Calculations on a complex of nitrogen on the oxygen site and the aluminum vacancy in theta-Al₂O₃ (charge +1, spin 1/2, on the Al site with 4 O at a mean 1.77 Å and the O site with 3 Al at a mean 1.83 Å, about C1 symmetry, nucleus: O with 3 Al at 1.74 to 1.90 Å, 2.63 Å from the atom with the most spin) with r²SCAN on HSE06 geometries (remark: in a test radical the isotropic part was over 25% off the all-electron value) yield an isotropic ¹⁷O HFCC of -9.72 MHz and an anisotropic part b of the ¹⁷O hyperfine interaction (A∥ = a_iso + 2b) of -3.54 MHz.
Calculations on a complex of silicon on the hafnium site and zirconium on the hafnium site in o-HfO₂ (space group Pca2₁) (charge -1, spin 1/2, about C1 symmetry, nucleus: O with 1 Zr at 2.08 Å and 2 Hf at 2.08 to 2.19 Å, 2.56 Å from the atom with the most spin) with r²SCAN on HSE06 geometries (remark: the electron may be partly the host's own; in a test radical the isotropic part was over 25% off the all-electron value) yield an isotropic ¹⁷O HFCC of -27.0 MHz and an anisotropic part b of the ¹⁷O hyperfine interaction (A∥ = a_iso + 2b) of -3.27 MHz.
With r²SCAN on HSE06 geometries, we obtain for ruthenium on the zirconium site in m-ZrO₂ (charge +1, spin 3/2, about C1 symmetry, nucleus: O with 1 Ru at 1.91 Å and 2 Zr at 2.26 to 2.27 Å, 1.91 Å from the atom with the most spin) (remark: in a test radical the isotropic part was over 25% off the all-electron value) an isotropic ¹⁷O HFCC of -9.61 MHz and an anisotropic part b of the ¹⁷O hyperfine interaction (A∥ = a_iso + 2b) of 6.55 MHz.